Calculated properties

Q: What does r2SCAN meta-GGA give for Y2Ga2AlInN6 (P1) (+0.8% equibiaxial strain in (001))?
A: The effective mass of electrons is 0.36 m₀.

Task: estimate the r2SCAN+D4 result for zinc iodide (P4_2/nmc).
Answer: effective mass of electrons 0.26 m₀

Task: estimate the rev-vdW-DF2 result for SI (Aea2) (same cell size and shape as SBr).
Answer: effective mass of electrons 0.49 m₀

Task: estimate the PBE+D3(BJ) result for cadmium metasilicate (C2/m) (same cell size and shape as HgSiO3).
Answer: effective mass of electrons 0.34 m₀

Q: What does DFT-LDA give for Ca3SnI8 (P3m1)?
A: The effective mass of electrons is 0.37 m₀.

Q: What does BLYP give for a free-standing 2D crystal of As2SeS2?
A: The effective mass of electrons is 1.34 m₀.

Task: estimate the DFT (PBE) result for W3MoSe5Te3 (Pm) (remark: doubtful).
Answer: effective mass of electrons 0.76 m₀

Q: What does LDA (VWN) give for Mo2Se3Te (P3m1) (+0.75% biaxial strain in the (0001) plane)?
A: The effective mass of electrons is 0.54 m₀.

Q: What does DFT (PBEsol) give for InGaAl4N6 (indium gallium aluminum nitride) (Cm) (-0.8% equibiaxial strain in (100))?
A: The effective mass of electrons is 0.26 m₀.

Q: What does r2SCAN meta-GGA give for vacancy-ordered double perovskite cesium hexachlorotitanate (external pressure of 4 GPa)?
A: The effective mass of electrons is 2.21 m₀.

Q: What does DFT-LDA give for ordered Cd0.2Zn0.8S (R3m) (-1% [0001] uniaxial strain)?
A: The effective mass of electrons is 0.16 m₀.

Task: estimate the PW91 result for Sc5Al2N7 (scandium aluminum nitride) (R-3m).
Answer: effective mass of electrons 0.31 m₀